Computed values

According to derived from perturbation theory for the dielectric response (r2SCAN), Pb4SnTe5 (R-3m) has a maximum refractive index n over all polarization directions of 5.18 and an average Sn BEC of 6.16 e.

According to derived from perturbation theory for the dielectric response (r2SCAN), CaBi₂Te₄ (R3̄m, No. 166) has a maximum refractive index n over all polarization directions of 3.93 and an average Bi BEC of 4.79 e.

At the derived from perturbation theory for the dielectric response (r2SCAN) level, Bi₂Te₃ (C2/m, No. 12) shows a maximum refractive index n over all polarization directions of 5.19 and an average Bi BEC of 4.83 e.

According to derived from perturbation theory for the dielectric response (r2SCAN), SrBi₂Te₄ (R3̄m, No. 166) has a maximum refractive index n over all polarization directions of 3.91 and an average Bi BEC of 4.82 e.